Crystal & Space group & Theory & Result \\
\hline
ScZr$_{3}$ intermetallic & P6$_{3}$/mmc, hexagonal & r2SCAN meta-GGA & Sc-site V$_{zz}$ 1.78 ×10²¹ V/m²; Sc-site field-gradient asymmetry parameter 0.00; Sc quadrupolar coupling constant C$_{Q}$ (absolute value) 9.49 MHz; maximum scandium nuclear quadrupole resonance (NQR) frequency 2.03 MHz; Zr-site V$_{zz}$ 5.51 ×10²¹ V/m²; Zr-site field-gradient asymmetry parameter 0.44 \\
indium gallium fluoride In$_{3}$Ga$_{2}$F$_{9}$ & R$\bar{3}$c, rhombohedral & r²SCAN with spin–orbit coupling & r2SCAN band gap with spin-orbit coupling 3.60 eV \\
strontium platinum antimonide Sr$_{2}$Pt$_{2}$Sb & Immm, orthorhombic & r²SCAN+rVV10 & average QTAIM atomic volume of Sr 18.6 Å^3; average QTAIM atomic volume of Pt 27.5 Å^3; average QTAIM atomic volume of Sb 30.3 Å^3 \\
Ca2Ru2CAs2 & C2/m & r2SCAN meta-GGA & ε$_{2}$ at 3 eV excluding the intraband (Drude) term 9.6; ε$_{2}$ at 5 eV excluding the intraband (Drude) term 7.2 \\
ZnSc$_{6}$Se$_{3}$S$_{2}$ & C2/m, monoclinic & r2SCAN meta-GGA & 3p orbital population per S atom (occupied states) 4.8; centre of gravity of the occupied S 3p states with respect to the Fermi energy -5.45 eV \\
C$_{14}$H$_{14}$Cl$_{2}$Zr & C2/c, monoclinic & r²SCAN+rVV10 & E_above_hull 157 meV/atom; cohesive energy 5.02 eV atom⁻¹; density ρ 1.76 g/cm³ \\
Co2Fe3W(PO4)6 & R3 & r²SCAN+U & DOS effective mass m$_{d}$* of the conduction band 14 m0; effective conduction band density of states (300 K) 1.3e+21 per cm³; energy offset of the next same-spin conduction band 0.00 eV; separation between E$_{c}$↑ and E$_{c}$↓ 0.21 eV; hole DOS effective mass 17 m0; effective DOS N$_{v}$ (T = 300 K) 1.7e+21 per cm³ \\
HfRh$_{2}$Ag intermetallic & P4/mmm, tetragonal & r2SCAN meta-GGA & DOS at the Fermi level (SOC included) 0.84 per eV per atom \\
Hf2Ni2AlSb & I-42d & r2SCAN meta-GGA & distance between the nearest hafnium and nickel atoms 2.54 angstrom; distance between the nearest nickel and aluminum atoms 2.58 angstrom; distance between the nearest nickel and antimony atoms 2.60 angstrom \\
CaMgZn$_{4}$ intermetallic & F$\bar{4}$3m, cubic & r2SCAN meta-GGA & volume-normalized absorption cross section of a small nanosphere in water (400–700 nm) 8.8 μm²/μm³; volume-normalized absorption cross section of a small nanosphere in water (700–1350 nm) 3.5 μm²/μm³ \\
Ba6PdN2 & C2/m & r²SCAN+rVV10 & plasma energy ħω_p 1.36 eV; square root of the mean-square Fermi velocity 2.71 ×10⁵ m/s; product of resistivity and mean free path 76.8 ×10⁻¹⁶ Ω m²; minimum unscreened plasma frequency 1.08 eV; Drude plasma energy (maximum over directions) 1.52 eV; electrical resistivity times electron mean free path (ρ·λ) for transport along the best axis 61.1 ×10⁻¹⁶ Ω m² \\
rubidium yttrium indium chloride RbYIn$_{2}$Cl$_{6}$ & R3, rhombohedral & HSE06 hybrid DFT & calculated direct gap E$_{g}$^dir 4.36 eV; calculated E$_{g}$^SOC 4.17 eV \\
Y2PdIn8 & P4/mmm & r2SCAN meta-GGA & plasma energy ħω_p 4.93 eV; square root of the mean-square Fermi velocity 7.73 ×10⁵ m/s; product of resistivity and mean free path 16.6 ×10⁻¹⁶ Ω m²; minimum unscreened plasma frequency 3.65 eV; Drude plasma energy (maximum over directions) 5.45 eV; electrical resistivity times electron mean free path (ρ·λ) for transport along the best axis 13.8 ×10⁻¹⁶ Ω m² \\
Pd4Ga3Si & R3 & r2SCAN meta-GGA & ε$_{2}$ at 0.5 eV excluding the intraband (Drude) term 10; ε$_{2}$ at 0.75 eV excluding the intraband (Drude) term 17; ε$_{2}$ at 1 eV excluding the intraband (Drude) term 23; ε$_{2}$ at 1.25 eV excluding the intraband (Drude) term 21; ε$_{2}$ at 1.5 eV excluding the intraband (Drude) term 21; ε$_{2}$ at 2 eV excluding the intraband (Drude) term 29 \\
Ca$_{4}$GeSi & R$\bar{3}$m, rhombohedral & r²SCAN shifted to the HSE06 gap & n(0) 3.17; high-frequency dielectric constant ε$_{∞}$ 10.1; RI at 589 nm 2.99; optical anisotropy Δn in the long-wavelength limit 0.000; birefringence value (Δn) at λ = 589 nm 0.007; lowest photon energy with direct absorption coefficient α$_{dir}$ ≥ 1 μm⁻¹ 1.03 eV \\
ScFe$_{12}$ intermetallic & I4/mmm, tetragonal & r2SCAN meta-GGA & average QTAIM charge of Sc 1.61 e; average QTAIM charge of Fe -0.13 e \\